Q: What does HSE06 give for orthorhombic ordered Ta1.5Nb0.5WPt (space group #25)?
A: The volume is 17 Å³/atom.

Task: estimate the PET-OMat-S (machine-learned potential) result for Pt5NiSnSi2 (space group I-4m2).
Answer: shear modulus (Hill average) 53.56 GPa, Young's modulus (Hill average) 144.8 GPa, elastic constant C11 226.8 GPa, elastic constant C12 164.4 GPa, elastic constant C13 116.0 GPa and elastic constant C33 229.7 GPa

Task: estimate the GW (G0W0@PBE) result for tetragonal ordered Hf0.5Zr0.5O2 (space group #115).
Answer: computed smallest direct gap 5.985 eV

Q: What does r2SCAN give for monoclinic Ru4Ir3RhCo2 (space group #5)?
A: The density of states within about 0.2 eV of the Fermi level is 0.962 states/eV per atom, the spin polarisation near the Fermi level is -8.96 % and the largest spin moment on one atom is 1.663 μB.